Calculated properties

- Ag₂MgGeS₂Se₂ in Fmm2, orthorhombic: mBJ (remark: doubtful) directionally averaged hole effective mass (harmonic mean) 0.982 m0
- LiSrRhF6 in P312: DFT-PBEsol (remark: doubtful) directionally averaged hole effective mass (harmonic mean) 7.157 m0
- LaGaSe2 in Pmc21: DFT-r2SCAN directionally averaged hole effective mass (harmonic mean) 0.410 m0
- Ra₄AsP₃H₄ in R3m, rhombohedral: TM directionally averaged hole effective mass (harmonic mean) 0.336 m0, excess enthalpy over a mechanical mixture of R3m RaAsH and R3m RaPH 1.966 meV per atom
- AgInSnTe₂Se₂ in P1, triclinic: SCAN+rVV10 directionally averaged hole effective mass (harmonic mean) 0.190 m0, excess enthalpy over a mechanical mixture of I-4 AgInSnTe₄ and I-4 AgInSnSe₄ 5.700 meV per atom
- HfAs₂O₆F₂ in P-3m1, trigonal: TASK (remark: doubtful) directionally averaged hole effective mass (harmonic mean) 2.413 m0
- InGaSSe in C2/m, monoclinic: DFT (LDA) directionally averaged hole effective mass (harmonic mean) 0.401 m0
- CsBiF₄ in P4/mmm, tetragonal: DFT-PBEsol (remark: doubtful) directionally averaged hole effective mass (harmonic mean) 4.300 m0
- Ge₉Si in R3m, rhombohedral: DFT (LDA) directionally averaged hole effective mass (harmonic mean) 0.068 m0, G_VRH 56.74 GPa, Hill-averaged Young's modulus 136.1 GPa, elastic stiffness constant C11 158.2 GPa, elastic stiffness constant C12 38.22 GPa
- GaAlNAs in Cc, monoclinic: mBJ (remark: doubtful) directionally averaged hole effective mass (harmonic mean) 1.528 m0
- MgCdHgTe₃ in Cm, monoclinic: DFT-r2SCAN directionally averaged hole effective mass (harmonic mean) 0.251 m0, G_VRH 13.81 GPa, Hill-averaged Young's modulus 37.09 GPa, Poisson's ratio (Voigt–Reuss–Hill average) 0.343, speed of sound (longitudinal, polycrystalline) 3.176 km s⁻¹
- Zn2SnSiO6 in R3: DFT-PBEsol directionally averaged hole effective mass (harmonic mean) 2.109 m0, G_VRH 46.01 GPa, Hill-averaged Young's modulus 126.2 GPa, elastic stiffness constant C11 338.9 GPa, elastic stiffness constant C12 150.9 GPa
- NaLi₂O₃ in R32, rhombohedral: r2SCAN+D3(BJ)-ATM directionally averaged hole effective mass (harmonic mean) 2.251 m0, highest Γ-point phonon frequency of the simulation cell 796.7 cm-1
- HfSn₂S₅Se in Cm, monoclinic: optB86b-vdW (remark: doubtful) directionally averaged hole effective mass (harmonic mean) 0.371 m0
- MgLu₂SiO₆ in R-3, rhombohedral: AM05 (remark: doubtful) directionally averaged hole effective mass (harmonic mean) 2.204 m0
- Mg2AlGa3O8 in R-3m: DFT-r2SCAN directionally averaged hole effective mass (harmonic mean) 1.433 m0, highest Γ-point phonon frequency of the simulation cell 717.7 cm-1, excess enthalpy over a mechanical mixture of Fd-3m MgAl₂O₄ and Fd-3m MgGa₂O₄ 5.443 meV per atom
- Zn₄SeTe₃ in Pmm2, orthorhombic: N12 (remark: doubtful) directionally averaged hole effective mass (harmonic mean) 0.213 m0
- Cs₃AgBr₂ in I4/mmm, tetragonal: DFT-PBEsol directionally averaged hole effective mass (harmonic mean) 0.595 m0, G_VRH 4.73 GPa, Hill-averaged Young's modulus 12.29 GPa, elastic stiffness constant C11 16.29 GPa, elastic stiffness constant C12 11.63 GPa
- SrCdSn₂P₄ in I-4, tetragonal: r2SCAN+D3(BJ)-ATM directionally averaged hole effective mass (harmonic mean) 0.233 m0
- Sc4In3N7 in R-3m: DFT-PBEsol directionally averaged hole effective mass (harmonic mean) 0.404 m0, G_VRH 129.6 GPa, Hill-averaged Young's modulus 319.3 GPa, elastic stiffness constant C11 390.4 GPa, elastic stiffness constant C12 110.2 GPa
- Rh₄Bi₄Se₃S in R3, rhombohedral: AM05 (remark: doubtful: the gap is so narrow that the bands may be inverted) directionally averaged hole effective mass (harmonic mean) 0.323 m0
- In₂AlGaSe₄ in P1, triclinic: DFT-PBEsol (remark: doubtful) directionally averaged hole effective mass (harmonic mean) 0.511 m0
- Mg₃Zn₅S₇Se in P3m1, trigonal: DFT-r2SCAN directionally averaged hole effective mass (harmonic mean) 0.488 m0
- Cs₆H₄IBr in C2/m, monoclinic: DFT-PBEsol (remark: doubtful) directionally averaged hole effective mass (harmonic mean) 1.193 m0
- Na₂CdZn₃AlGaO₈ in P1, triclinic: DFT-r2SCAN (remark: doubtful) directionally averaged hole effective mass (harmonic mean) 1.141 m0
- Ag4TiTe4 in I-42m: DFT-PBEsol directionally averaged hole effective mass (harmonic mean) 0.704 m0, G_VRH 15.18 GPa, Hill-averaged Young's modulus 41.22 GPa, elastic stiffness constant C11 64.38 GPa, elastic stiffness constant C12 37.84 GPa
- AuHg2BSe2S2 in Pmn21: DFT-r2SCAN directionally averaged hole effective mass (harmonic mean) 0.717 m0, G_VRH 18.00 GPa, Hill-averaged Young's modulus 48.08 GPa, Poisson's ratio (Voigt–Reuss–Hill average) 0.336, speed of sound (longitudinal, polycrystalline) 3.092 km s⁻¹
- Tl₂PbI₄ in C2/m, monoclinic: r2SCAN+SOC directionally averaged hole effective mass (harmonic mean) 0.477 m0
- rubidium azide in R-3m, rhombohedral: mBJ (remark: doubtful) directionally averaged hole effective mass (harmonic mean) 3.785 m0
- SnHfSSe₃ in P3m1, trigonal: rVV10 (remark: doubtful: the gap is so narrow that the bands may be inverted) directionally averaged hole effective mass (harmonic mean) 0.282 m0
- Ca₂SrO₃ in P-3m1, trigonal: DFT (LDA) directionally averaged hole effective mass (harmonic mean) 0.805 m0, G_VRH 76.73 GPa, Hill-averaged Young's modulus 189.6 GPa, elastic stiffness constant C11 215.4 GPa, elastic stiffness constant C12 67.76 GPa
- Ca2H2BrI in P4mm: DFT-r2SCAN (remark: doubtful) directionally averaged hole effective mass (harmonic mean) 0.835 m0